At the hybrid DFT (HSE06) level, monoclinic GdO4Y (space group Cm) (remark: doubtful) shows a CBM effective mass of 1.15 m_e. At the rev-vdW-DF2 level, trigonal HfSe6Zr2 (space group P-31c) (+2% biaxial strain in the (0001) plane) (remark: doubtful: the gap is so narrow that the bands may be inverted) shows a CBM effective mass of 0.52 m_e. According to DFT (r2SCAN), cubic AlCl6Cs2Tl (space group Fm-3m) (-0.75% biaxial strain in the (111) plane) (remark: doubtful) has a CBM effective mass of 0.44 m_e. At the DFT (r2SCAN) level, tetragonal Ge3Mg4N8Si (space group P-4) shows a CBM effective mass of 0.28 m_e. According to DFT-PBEsol, β-tellurium trioxide (-1.6% uniaxial strain along [0001]) has a CBM effective mass of 0.51 m_e. At the DFT (LDA) level, trigonal GaIn3Se4 (space group P3m1) (-2.4% uniaxial strain along [11-20]) shows a CBM effective mass of 0.08 m_e. According to DFT (r2SCAN), hexagonal CaCdHP (space group P63mc) (-2% biaxial strain in the (0001) plane) has a CBM effective mass of 0.47 m_e. At the hybrid DFT (HSE06) level, monoclinic CdHgTe4Zn2 (space group Pm) shows a CBM effective mass of 0.09 m_e. At the DFT-PBEsol level, tetragonal InN5Sc4 (space group I4/m) shows a CBM effective mass of 0.55 m_e. At the DFT (r2SCAN) level, B2Al3As4Sb (space group Imm2) (remark: doubtful) shows a CBM effective mass of 0.21 m_e. At the hybrid DFT (HSE06) level, cubic Sr2NH (strontium nitride hydride) (space group Fd-3m) shows a CBM effective mass of 0.70 m_e. According to rVV10, triclinic AuCdF5 (space group P-1) has a CBM effective mass of 3.01 m_e. According to DFT (LDA), SeS (space group P1) has a CBM effective mass of 0.94 m_e. At the r²SCAN+D3(BJ) level, monoclinic BaFSbTe2 (space group P21/c) shows a CBM effective mass of 0.36 m_e. At the DFT-PBEsol level, KNbN2 (space group Fd-3m) shows a CBM effective mass of 0.45 m_e. At the DFT-PBEsol level, LiLa2RuO6 (space group P21/c) (+2% uniaxial strain along [100]) (remark: doubtful: the gap is so narrow that the bands may be inverted) shows a CBM effective mass of 1.29 m_e. At the DFT-PBEsol level, trigonal CdS5Se3Zn7 (space group P3m1) shows a CBM effective mass of 0.14 m_e. At the DFT-PBEsol level, trigonal CaCl6KSb (space group P312) shows a CBM effective mass of 1.11 m_e. At the DFT (r2SCAN) level, monoclinic CdGeO5Sn (space group C2/c) shows a CBM effective mass of 0.26 m_e. According to hybrid DFT (HSE06), orthorhombic Pb3STe2 (space group Immm) (remark: doubtful) has a CBM effective mass of 0.16 m_e. According to rVV10, rhombohedral ClHSTi (space group R3m) has a CBM effective mass of 1.70 m_e. According to DFT-PBEsol, rhombohedral B2PbS6Sr (space group R-3) has a CBM effective mass of 0.46 m_e. According to rVV10, orthorhombic BrCl2F3Si (space group Cmce) (at 0.5 GPa) has a CBM effective mass of 1.72 m_e. According to DFT-PBEsol, rhombohedral AlLaO6ScY (space group R3) (-1.5% uniaxial strain along [11-20]) (remark: doubtful) has a CBM effective mass of 3.10 m_e.